First-principles data

| formula | functional | formation energy relative to the atom in crystalline Si [eV] | energy change in the hop [eV] |
|---|---|---|---|
| silicon hopping along Si(III)–O–Si(IV) at the interface between Si(110) and SiO2 subjected to +3.2% strain (model C, crossing 13 with a 136° Si–O–Si angle) | HSE06 (VASP, on relaxed structures, force limit: 0.02) | 2.49 | 0.0698 |